Formula & Space group & Method & Result & lab value \\
\hline
monoclinic YIn$_{3}$S$_{6}$ & No. 11 & r2SCAN meta-GGA & nearest neighbours (In–S) 2.54 Å; nearest neighbours (Y–S) 2.75 Å & - \\
LaCu5Ga7 & Imm2 & r2SCAN meta-GGA & elastic constant (C44) 49.1 GPa; elastic constant (C55) 60.5 GPa; elastic constant (C66) 58.2 GPa & - \\
monoclinic Ac$_{5}$Ta$_{2}$O$_{12}$ & No. 12 & r2SCAN meta-GGA & electron mass (along c) 7.5 m_e; electron mass (along b) 12 m_e & - \\
monoclinic Sr$_{2}$La$_{2}$MgRu$_{3}$O$_{12}$ & No. 14 & r2SCAN meta-GGA & formation energy -2.4 eV per atom & - \\
skutterudite Sn$_{3}$Ir$_{2}$Te$_{3}$ & No. 148 & r²SCAN+rVV10 & elastic constant (C11) 172 GPa; elastic constant (C12) 54.5 GPa; elastic constant (C13) 65.1 GPa; elastic constant (C33) 165 GPa; elastic constant (C44) 67.4 GPa; elastic constant (C14) 13.0 GPa & - \\
ThTl3 & Pm-3m & r2SCAN meta-GGA & mean Bader basin volume (Th) 25.7 Å³; mean Bader basin volume (Tl) 28.4 Å³ & - \\
tetragonal TiTa$_{4}$Nb$_{5}$ & No. 123 & r2SCAN meta-GGA & resistivity times mean free path along worst axis 11.9 ×10⁻¹⁶ Ω m² & - \\
α-dirubidium telluride & - & HSE06 hybrid DFT & calculated band gap 2.6 eV & Rb2Te (phase not stated): band gap 3.3 eV \\
orthorhombic indium(II) sulfide & No. 58 & r2SCAN meta-GGA & mean electron effective mass 0.39 electron masses & electron mass 0.4 m_e (orthorhombic) \\
orthorhombic CoTe$_{2}$O$_{5}$ & No. 60 & HSE06 hybrid DFT & sizes of the largest moments within atomic spheres (Co) 2.65 μB & - \\
orthorhombic calcium zirconium selenide & No. 62 & r²SCAN+rVV10 shifted to the HSE06 gap & calculated onset above band gap 0.59 eV; onset of direct absorption at 10 per μm 2.37 eV; direct absorption at 589 nm 8.4 per μm; efficiency of an ideal solar cell 0.5 μm thick by direct absorption 17.6 % & - \\
monoclinic Ba$_{2}$Bi$_{2}$S$_{5}$ & No. 12 & HSE06 hybrid DFT & calculated band gap 2.0 eV & - \\
rhombohedral Na$_{3}$InU$_{3}$Se$_{8}$ & No. 166 & r²SCAN+rVV10 & electrons per atom (filled shells, Se 4p) 4.6; band centre from the Fermi level (filled shells, Se 4p) -3.21 eV & - \\
tetragonal UCoP$_{2}$ & No. 129 & r2SCAN meta-GGA & states at Fermi level with spin-orbit coupling 0.65 per eV per atom & - \\
orthorhombic Y$_{2}$BiIrO$_{8}$ & No. 65 & r2SCAN meta-GGA & net magnetic moment 0.0 μB per atom & - \\
cubic RhPdZnSn & No. 216 & r2SCAN meta-GGA & mean Bader charge (Rh) -0.69 e; mean Bader charge (Pd) -0.53 e; mean Bader charge (Zn) 0.50 e; mean Bader charge (Sn) 0.71 e & - \\